Relaxed structures from a DFT study of the etch step *OH + *OH → *O + H2O(g) (H2O forming from OH and a neighbouring OH; once the site has reacted with 2 HF) on bare bixbyite In2O3(111)

They can include metastable forms, forms that only their symmetry keeps from distorting, and reference structures, such as a clean host or a free molecule. Many lattices were held, and may come from another functional. Learned potentials proposed many of the starting structures, and made any amorphous part.

A slab (2 F, 48 In and 71 O atoms), relaxed in r2SCAN+rVV10 with the first 40 atoms held:
121
Lattice="14.3236 0 0 -7.1618 12.4046 0 0 0 22.5" pbc="T T F"
O -0.072 6.263 6
O 1.769 9.211 6
O -1.705 9.331 6
O 3.417 6.011 6.369
O -3.668 6.436 6.37
O 0.243 12.359 6.369
O 10.505 0.03 6.508
O 8.788 2.981 6.468
O 1.933 3.287 6.508
O 5.347 3.3 6.468
O 7.343 6.12 6.468
O 9.039 9.083 6.508
In -0.003 8.268 6.784
In 6.966 1.944 6.857
In 9.152 5.06 6.857
In 5.36 5.396 6.857
In -1.804 5.543 6.966
In 3.259 8.071 6.965
In -1.463 11.191 6.966
In 10.611 2.016 7.104
In 3.6 2.203 7.105
In 1.517 5.307 7.093
In 7.267 8.181 7.105
In -3.327 8.433 7.094
In 1.802 11.065 7.093
In 0.326 2.225 7.333
In -5.4 11.005 7.333
In 5.066 11.575 7.333
O 1.904 0.682 7.372
O 12.775 1.308 7.37
O 6.798 10.41 7.373
O 5.116 0.781 7.595
O 11.085 4.04 7.595
O 5.277 7.579 7.595
O -0.346 4.232 7.854
O 3.665 9.989 7.854
O -3.326 10.585 7.854
O 1.596 7.308 8.069
O -1.633 7.364 8.07
O 0.03 10.133 8.069
O 7.22 2.227 8.928
O 5.464 5.042 8.949
O 8.809 5.197 8.95
O 10.534 1.819 9.231
O 3.494 2.376 9.218
O 1.923 4.86 9.346
O 7.47 8.219 9.252
O -3.921 8.305 9.378
O 1.998 11.642 9.352
O 0.27 1.949 9.496
O -5.612 11.158 9.51
O 5.281 11.676 9.499
In 2.071 0.866 9.84
In 5.373 1.268 9.781
In 10.545 4.004 9.764
In 5.566 7.082 9.751
In 6.857 10.225 9.828
In 12.551 1.33 9.921
In 0.01 4.111 10.007
In 7.173 4.158 9.98
In -3.572 10.339 9.99
In 3.571 10.367 9.988
In 8.673 1.176 10.076
In 1.751 6.911 10.145
In -2.039 7.433 10.126
In 0.305 10.456 10.136
In 3.807 4.273 10.154
In 8.966 6.991 10.207
O -0.326 6.25 10.492
O 1.95 9.036 10.521
O 5.163 9.017 10.526
O -1.576 9.516 10.491
O -3.254 12.373 10.594
O 6.828 0.032 10.728
O 12.376 3.334 10.669
O 10.855 5.889 10.736
O 3.793 6.443 10.772
O 5.591 3.077 10.976
O 8.883 3.318 10.968
O 7.087 6.099 11.006
O 1.731 1.052 11.897
O 6.985 10.552 11.982
O 9.032 0.83 12.076
O 12.624 0.797 12.066
O 0.308 4.012 12.134
O -3.846 10.126 12.129
O 3.308 4.064 12.165
O 3.705 10.657 12.305
O 9.18 7.516 12.367
O 1.489 6.985 12.5
O 0.385 10.224 12.519
O -1.915 7.588 12.619
In -1.755 9.673 12.634
In -0.337 6.011 12.662
In 2.1 9.076 12.687
In 5.336 9.241 12.661
In -1.558 2.951 12.937
In 10.712 6.1 12.872
In -3.754 12.308 12.884
In 7.248 0.013 12.972
In 0.166 0.127 12.955
In 10.739 0.236 13.035
In 3.486 6.023 13.006
In 8.622 9.499 13.004
In 8.918 2.923 13.06
In 5.194 3.146 13.082
In 7.302 6.265 13.122
In 1.843 2.916 13.222
O -1.81 11.595 13.449
O 7.017 2.112 13.508
O -1.974 4.975 13.487
O 8.965 5.001 13.52
O 5.492 5.233 13.5
O 3.778 8.092 13.464
O 10.843 2.258 13.647
O 6.921 8.289 13.629
O 3.678 1.843 13.729
O -5.493 11.39 13.921
O 0.043 1.976 13.984
F 1.932 11.961 14.304
F 2.195 4.834 14.357
